Calculated properties

| formula | space group | theory | remark | result | observed |
|---|---|---|---|---|---|
| Pb2O3 | P21/c | HSE06 | - | formation energy -0.87 eV per atom | formation enthalpy -491.7 kJ/mol (298 K) |
| β-pyrochlore CsOs<sub>2</sub>O<sub>6</sub> | - | optB88-vdW | - | volume 14.8 Å³ per atom | - |
| In<sub>2</sub>BP<sub>3</sub>O<sub>12</sub> | P6<sub>3</sub>/m | r²SCAN+D3 | - | formation energy -2.34 eV per atom | - |
| lithiophilite (LMP) | - | PBE | in its own antiferromagnetic order | magnetic moment 0.00 μB per atom | - |